Calculated properties

formula & space group & system & theory & remark & surface energy [J/m2] \\
\hline
cubic Co$_3$Ir & Pm$\bar{3}$m, No. 221 & (1 1 1) face & r²SCAN & - & 2.2 \\
hexagonal TbLu & P$\bar{6}$m2, No. 187 & (20$\bar{2}$3) face & r²SCAN & - & 1.1 \\
Hf6Co7Al16 & Fm-3m & (210) surface & r²SCAN & - & 2.2 \\
Sr2FeTaO6 & P21/c & (010) surface & r²SCAN & - & 1.3 \\
monoclinic LaMoO$_4$ & C2/c, No. 15 & (1 3 $\bar{1}$) face & r²SCAN & - & 0.8 \\
orthorhombic Fe$_3$Ir$_{13}$ & Amm2, No. 38 & (0 1 1) face & r²SCAN & - & 2.7 \\
orthorhombic Ta$_3$MoCo$_2$ & Fmm2, No. 42 & (1 1 3) face, NSP calculation & r²SCAN & - & 2.9 \\
orthorhombic Zr$_2$Ga$_3$ & Fdd2, No. 43 & (1 0 1) face & PBEsol & - & 1.8 \\
orthorhombic YSn$_2$ & Cmcm, No. 63 & (1 5 0) face & r²SCAN & - & 0.9 \\
rhombohedral AgSbTe$_2$ & R$\bar{3}$m, No. 166 & (10$\bar{1}$4) face & PBEsol & - & 0.3 \\
TiAs2O7 & C2/c & (100) surface & r²SCAN & - & 0.7 \\
Li2ZnGe & F-43m & (331) surface & r²SCAN+rVV10 & may be polar & 0.9 \\
tetragonal Ru$_2$SiB$_2$ & I4/mmm, No. 139 & (1 0 5) face & r²SCAN & - & 2.5 \\
triclinic Mg$_7$In$_8$CrF$_{40}$ & P$\bar{1}$, No. 2 & (1 1 1) face & r²SCAN & - & 0.8 \\
ErCu₄Be & R3m & (01-12) slab & r²SCAN & - & 1.7 \\
triclinic Zn$_{12}$ZrGe$_5$O$_{24}$ & P1, No. 1 & (1 $\bar{3}$ 2) face & r²SCAN & may be polar & 1.2 \\
orthorhombic Pr$_2$Ni$_7$P$_4$ & Pmn2$_1$, No. 31 & (0 1 1) face, NSP calculation & r²SCAN & - & 1.6 \\
Cu2MgO4 & I41/a & (101) surface & r²SCAN & may be polar & 1.6 \\
rhombohedral Na$_2$Ba$_2$Mg$_{15}$ & R$\bar{3}$m, No. 166 & (01$\bar{1}$5) face & r²SCAN+rVV10 & - & 0.8 \\
SrPt2InGe & P4/nmm & (112) surface & r²SCAN & - & 0.8 \\
orthorhombic TiNi$_2$Cu & Pmmn, No. 59 & (1 0 0) face, NSP calculation & r²SCAN+rVV10 & - & 2.4 \\
wolframite-type MnMoO$_4$ & P2/c, No. 13 & (1 1 $\bar{1}$) face & r²SCAN & - & 0.7 \\
gamma-Sr$_2$GeSe$_4$ & - & (0 1 0) face & r²SCAN+rVV10 & - & 0.6 \\
orthorhombic Pd$_5$Al$_2$Si & Pbam, No. 55 & (1 2 0) face & r²SCAN & - & 1.6 \\
tetragonal Zr$_4$CoPd & P4/mcc, No. 124 & (1 1 0) face, NSP calculation & r²SCAN & - & 1.6 \\
orthorhombic BiOS & Cmce, No. 64 & (1 0 1) face & r²SCAN+rVV10 & - & 0.5 \\
Zr5Sb3Se & P63/mcm & (10-11) surface & r²SCAN & - & 0.9 \\
rhombohedral PdGe$_{64}$ & R$\bar{3}$m, No. 166 & (01$\bar{1}$2) face & r²SCAN & - & 1.1 \\
A15 V3Ge & Pm-3n & (310) surface & r²SCAN & - & 2.4 \\
orthorhombic La$_5$N$_4$ & Immm, No. 71 & (0 1 1) face & r²SCAN & - & 0.6 \\
orthorhombic Hf$_3$SiC & Cmcm, No. 63 & (0 1 0) face & r²SCAN & - & 2.2 \\
triclinic Al$_7$Ti$_8$SbN$_{16}$ & P$\bar{1}$, No. 2 & (1 0 0) face & r²SCAN & - & 1.1 \\